{"compound": "bare monoclinic-phase HfO2 (-111) substrate", "system": "C atom (bonded to 2 F and 2 C; one of 4 alike) of intact adsorbed octafluorocyclobutane, coverage 0.76 per nm²", "method": "r2SCAN ΔSCF on r2SCAN+rVV10 geometries", "remark": "not checked against measurements", "core-level C 1s binding-energy shift (relative to C bonded to 2 F and 2 C in gaseous C4F8) [eV]": -0.33, "initial-state part of the C 1s shift (relative to C bonded to 2 F and 2 C in gaseous C4F8) [eV]": 0.58, "final-state (screening) part of the C 1s shift (relative to C bonded to 2 F and 2 C in gaseous C4F8) [eV]": -0.91}
{"compound": "hydroxylated α-cristobalite SiO2(101) (single silanols, 4.9 OH/nm²)", "system": "C atom (in a molecule with no bond to the surface; bonded to H, 2 C and Ru; one of 10 alike) of intact adsorbed RuCp2, coverage 0.61 per nm²", "method": "r2SCAN ΔSCF on r2SCAN+rVV10 geometries", "remark": "not checked against measurements", "core-level C 1s binding-energy shift (relative to C bonded to H, 2 C and Ru in gaseous RuCp2) [eV]": 0.14, "initial-state part of the C 1s shift (relative to C bonded to H, 2 C and Ru in gaseous RuCp2) [eV]": 0.68, "final-state (screening) part of the C 1s shift (relative to C bonded to H, 2 C and Ru in gaseous RuCp2) [eV]": -0.54}
{"compound": "bare α-Al2O3(0001)", "system": "C atom (in C2H6N; bonded to 3 H and N; one of 2 alike) of reacted Ta(NMe2)5 (split into C8H24N4Ta (on Al and O) and C2H6N (on Al)), coverage 0.73 per nm²", "method": "r2SCAN ΔSCF on r2SCAN+rVV10 geometries", "remark": "not checked against measurements; other products may be lower", "core-level C 1s binding-energy shift (relative to C bonded to 3 H and N in gaseous Ta(NMe2)5) [eV]": -0.60, "initial-state part of the C 1s shift (relative to C bonded to 3 H and N in gaseous Ta(NMe2)5) [eV]": 0.00, "final-state (screening) part of the C 1s shift (relative to C bonded to 3 H and N in gaseous Ta(NMe2)5) [eV]": -0.60}
{"compound": "bare Mo(110)", "system": "C atom (in C4H12N2Sn; bonded to 3 H and N; one of 4 alike) of reacted Sn(NMe2)4 (split into C4H12N2Sn (on Mo) and 2 × C2H6N (on Mo)), coverage 0.89 per nm²", "method": "RPBE ΔSCF on r2SCAN+rVV10 geometries", "remark": "not checked against measurements; other products may be lower; the hole is probably overscreened in this small cell; a charge-transfer final state, so the main line may lie higher", "core-level C 1s binding-energy shift (relative to C bonded to 3 H and N in gaseous Sn(NMe2)4, after adding the adsorbate-free surface's work function) [eV]": -0.32}
{"compound": "pristine Ru(0001)", "system": "C atom (bonded to 2 H and 2 C; one of 2 alike) of intact adsorbed BuSH, coverage 0.99 per nm²", "method": "r2SCAN ΔSCF on r2SCAN+rVV10 geometries", "remark": "not checked against measurements; at best metastable, as a reacted form is lower; the hole is probably overscreened in this small cell", "core-level C 1s binding-energy shift (relative to C bonded to 2 H and 2 C in gaseous BuSH, 1.52 and 1.53 Å from its heavy neighbours, after adding the adsorbate-free surface's work function) [eV]": -0.72, "final-state (screening) part of the C 1s shift (relative to C bonded to 2 H and 2 C in gaseous BuSH, 1.52 and 1.53 Å from its heavy neighbours, after adding the adsorbate-free surface's work function) [eV]": -1.69}